bare Ir(111), Si atom (in C4H13NSi2; bonded to N and 2 C, and to Ir of the surface; one of 2 alike) of reacted SiMe3(NHSiMe3) (split into C4H13NSi2 (on Ir) and 2 × CH3 (on Ir)), coverage 0.98 per nm²; r2SCAN+rVV10 (remark: other products may be lower); Si–N bond length 1.79 Å; d_min(Si–C) 1.88 Å; longest Si–C bond 1.89 Å; adsorbate–surface Si–Ir bond length 2.36 Å; z − z(top heavy atom of the adsorbate-free surface) 2.4 Å
β-Si3N4 in P63/m, Si interstitial (Si_i), Cs-symmetric defect, net charge +3; r²SCAN (remark: further local modes may be missing); length of the shortest Si–N bond at the defect center 1.743 Å; net integrated spin magnetization 1 μB
pristine TiN(100), Si atom (bonded to 2 N and 2 C) of intact adsorbed SiMe2(NMe2)2, at a coverage of 0.86/nm²; r2SCAN+rVV10; Si–N bond length 1.79 Å; d_min(Si–C) 1.86 Å; longest Si–C bond 1.88 Å; z − z(top heavy atom of the adsorbate-free surface) 3.2 Å
clean (100) facet of the cubic polymorph of TaN (distorted structure), Si atom (bonded to N of the surface) of reacted SiH4 (split into SiH2 (on N and Ta) and 2 × H (on Ta)), at a coverage of 0.65/nm²; r2SCAN+rVV10 (remark: the thin slab distorts; the surface is metastable, as it has a lower form; other products may be lower); adsorbate–surface Si–N bond length 1.86 Å; z − z(top heavy atom of the adsorbate-free surface) 1.4 Å
gaseous (dimethylamino)trimethylsilane (SiMe3(NMe2)), Si atom (bonded to N and 3 C), gas phase, single molecule; r2SCAN+rVV10; Si–N bond length 1.73 Å; d_min(Si–C) 1.87 Å; longest Si–C bond 1.88 Å
clean Ru(0001) surface, Si atom (in C2H6NSi; bonded to N, and to 3 Ru of the surface) of reacted SiH3(NMe2) (split into C2H6NSi (on Ru) and 3 × H (on Ru)), at a coverage of 0.99/nm²; r2SCAN+rVV10 (remark: other products may be lower); Si–N bond length 1.69 Å; length of the shortest bond from silicon to surface ruthenium 2.32 Å; longest adsorbate–surface Si–Ru bond 2.36 Å; z − z(top heavy atom of the adsorbate-free surface) 1.8 Å
gaseous bis(bis(trimethylsilyl)amido)germanium (Ge(hmds)2), Si atom (bonded to N and 3 C; one of 4 alike), gas phase, single molecule; r2SCAN+rVV10; Si–N bond length 1.75 Å; d_min(Si–C) 1.87 Å; longest Si–C bond 1.88 Å
Si(100)-(2×1), with one OH and one H on each dimer, and every OH on the same side of the row, Si atom (in a molecule with no bond to the surface; bonded to N and 3 C) of intact adsorbed SiMe3(NMe2), coverage 0.85 per nm²; r2SCAN+rVV10; Si–N bond length 1.77 Å; d_min(Si–C) 1.86 Å; longest Si–C bond 1.87 Å; z − z(top heavy atom of the adsorbate-free surface) 2.7 Å
AlN, Si-vacancy pair (Si_Al–Va_Al), C1-symmetric defect with net charge -1; r²SCAN; length of the shortest Si–N bond at the defect center 1.683 Å; net integrated spin magnetization 1 μB
Ge(100)-p(2×2) (clean, buckled dimers), Si atom (bonded to N and 3 C) of intact adsorbed SiMe3(NMe2), at a coverage of 0.78/nm²; r2SCAN+rVV10; Si–N bond length 1.83 Å; d_min(Si–C) 1.86 Å; longest Si–C bond 1.87 Å; z − z(top heavy atom of the adsorbate-free surface) 2.9 Å
am-Al2O3 with a surface F concentration of 7.2 at./nm², Si atom (bonded to N and 3 C) of intact adsorbed SiMe3(NMe2), at a coverage of 0.90/nm²; r2SCAN+rVV10 (remark: one small patch, and a learned potential made the glass; the surface is metastable, as it has a lower form; a bond of the surface opens); Si–N bond length 1.85 Å; d_min(Si–C) 1.85 Å; longest Si–C bond 1.87 Å; z − z(top heavy atom of the adsorbate-free surface) 1.2 Å